Simulation summary

## C12H12Cl4CuN2 (P-1)
HSE06+D3(BJ) results
calculated E_gap: 2.35 eV

## MnRh2Cu6 (C2/m)
HISS results
calculated E_gap: 0.00 eV

## BaTlO3 (Pm-3m)
rMGGAC results
calculated E_gap: 0.00 eV

## tetragonal Li3Hg2In3Se8 (P-4, #81)
HSE06 results
calculated E_gap: 1.80 eV

## rhombohedral MgHgMn2Te4 (R3m, #160)
PBE0 results
remark: not the ground state
calculated E_gap: 1.81 eV

## orthorhombic CsNaBi2Ti4O12 (Amm2, #38), -1.5% (001) biaxial strain
DD-RSH-CAM results
calculated E_gap: 5.26 eV

## C9H11ClN2O (P-1), at 2 GPa
SCAN+rVV10 results
calculated E_gap: 2.85 eV

## orthorhombic Pd4NiCuSn2 (Pmmm, #47), +1.5% [010]/[001] shear strain
HSE06 results
calculated E_gap: 0.00 eV